Calculated properties

Compound, Space group, Case, Theory, Remark, Result
NbO10Ta3, No. 6, (001) plane strained biaxially by +1.6%, vdW-DF-C09, doubtful, hole mass (harmonic mean over directions) 2.088 m_e
K2OsBr6, Fm-3m, -1% uniaxial strain along [001], PET-OMat-S (machine-learned potential), -, "energy relative to the unstrained cell 0.097 meV/atom; uniaxial stress, positive in tension -0.100 GPa"
Sn3GeSe8, P2/m, -, DFT (r2SCAN), -, mean electron effective mass 0.40 electron masses
Na6SiWO8, P2, -0.5% biaxial strain in the (100) plane, PET-OMAD-S (machine-learned potential), -, "energy relative to the unstrained cell 0.249 meV/atom; mean in-plane stress, positive in tension -0.676 GPa"